* 2H-WSe2, +1.12% [1-100]/[11-20] shear strain: r2SCAN+rVV10 mean distance to the nearest neighbour 2.530 Å, shortest distance from W to its first shell of neighbours 2.530 Å, longest distance from W to its first shell of neighbours 2.539 Å
* ordered In0.6Ga0.4As0.6Sb0.4 in Imm2, [010] axis strained uniaxially by +3%: HSEsol theoretical band gap 0.00 eV
* KYS2 in R-3m: CHGNet 0.3.0 (machine-learned potential) bulk modulus 40 GPa
* Y2Pt in Pnma, -2% isotropic strain within the (100) plane: PET-MAD-S 1.6 (machine-learned potential) volume 24.4 Å³/atom
* NpP2 in P4/nmm: DFT (PBEsol) volume 17.4 Å³/atom
* NaLaZr2O6 in R3, constrained to the NaLaTi2O6 lattice: SevenNet-0+D3(BJ) (machine-learned potential) elastic constant C11 289.5 GPa, elastic constant C12 219.3 GPa, elastic constant C13 162.2 GPa, elastic constant C33 214.3 GPa, elastic constant C44 -14.91 GPa
* Ba2PtNiSb2 in P-6m2: MACE-MPA-0 (machine-learned potential) (remark: without LO-TO splitting) highest zone-center phonon frequency 167 cm-1
* CrWO4 in P-1: optPBE-vdW net magnetic moment 0.50 μB/atom